Simulation summary

At the r2SCAN+rVV10 level, hexafluorobutadiene adsorbed on bare amorphous InGaZnO4 (0.86 intact molecules per nm²) (remark: one small patch, and a learned potential made the glass; a bond of the surface opens) shows a shortest bond length between an C atom of the adsorbate and an Ga atom of the surface of 2.01 Å, a shortest bond length between an C atom of the adsorbate and an Zn atom of the surface of 1.99 Å, a shortest bond length between an C atom of the adsorbate and an O atom of the surface of 1.32 Å, a largest Δd(C-C) on adsorption of 0.209 Å and a largest C-F bond length change, adsorbed minus free molecule of 0.133 Å. According to RPBE, Ti ad-cluster of 4 atoms on Mo(110) (before reaction with the surface) (remark: the same calculation in r2SCAN+rVV10 missed its lab check) has an energy of the heaped or upright form less the flat-lying form of 2.70 eV.